DFT results

AgBi12In19O48 (space group P-1) was studied in r2SCANh, where its calculated electronic band gap equals 2.00 eV.
Within r²SCAN, Ga2 S2 Se2 Zr1(11-20) (space group P3m1, No. 156) is found to have a surface energy of 0.71 J/m².
Sb replacing Te in wurtzite BeTe (space group P6₃mc, No. 186) was studied in r2SCAN+rVV10, against HSE06's band edges, where its acceptor level above the VBM equals 0.27 eV, its trap depth of the deepest defect level, relative to the nearest band edge equals 0.27 eV, its E_peak of the acceptor emission equals 2.49 eV and its classical capture barrier equals 11.10 eV.
Within r²SCAN, Pt8 Re1(100) (space group I4/mmm, No. 139) is found to have a WF of 5.37 eV.